formula; space group; functional; abs. cross section per particle volume (small sphere in water, 400–700 nm) [μm²/μm³]; abs. cross section per particle volume (small sphere in water, 700–1350 nm) [μm²/μm³]
TaFe2Al5; I4/mmm; DFT (r2SCAN); 12; 4.1
Y2Ru4Ge3P; P4mm, No. 99; DFT (r2SCAN); 16; 8.0
Cr2MnSi; Immm, No. 71; DFT (r2SCAN); 7.7; 2.7
Mg8RhIr2; Immm; DFT (r2SCAN); 20; 5.6
Zr3AuN; Cmcm, No. 63; DFT (r2SCAN); 18; 5.0
Ca2NiRhGe2; P-4m2, No. 115; DFT (r2SCAN); 20; 8.7
Hf2NiPd; C2/m, No. 12; DFT (r2SCAN); 17; 5.2
CaRu2C2; I4/mmm, No. 139; DFT (r2SCAN); 13; 10
Ca3Mg4Ga4; Immm; DFT (r2SCAN); 15; 6.7
IrPt4Cu3; I4/mmm, No. 139; DFT (r2SCAN); 11; 2.2
LaMg2Pd2Sn2; R-3m, No. 166; DFT (r2SCAN); 19; 11
WMoNiB2; Imm2, No. 44; DFT (r2SCAN); 11; 4.3
BaPdZnSn2; I-4m2; DFT (r2SCAN); 18; 8.8
BiMgTeO6; P-31c; DFT (r2SCAN); 13; 10
Zr3Co; Cmcm, No. 63; DFT (r2SCAN); 13; 4.1
V3WMo4; P4/mmm, No. 123; DFT (r2SCAN); 10; 3.9
Y2HfP3; I4/mmm, No. 139; DFT (r2SCAN); 12; 13
Na2Ba3Pd; Cmmm, No. 65; DFT (r2SCAN); 56; 8.0
HfVCo; Imma, No. 74; DFT (r2SCAN); 11; 3.3
Y3SeO7; C222_1, No. 20; DFT (r2SCAN); 2.2; 0.79
Mg3Ag4In2Ga2; P-3m1; DFT (r2SCAN); 12; 2.8
Nb5Si2As; I4/mcm, No. 140; DFT (r2SCAN); 15; 5.5
La2AgAu6; P-3m1, No. 164; DFT (r2SCAN); 26; 5.9
Pd6ZnAl5; Immm, No. 71; DFT (r2SCAN); 38; 0.90